formula, space group, functional, solar absorptance of an opaque sample [%], luminous transmittance T_lum for a 10 nm thin film [%], spectral width of the indefinite-permittivity range [eV], avg. Im ε_inter for λ from 800 to 2500 nm
AuAgSr2As2, P-6m2, r2SCAN+rVV10, 61, 28, 0.00, 6.4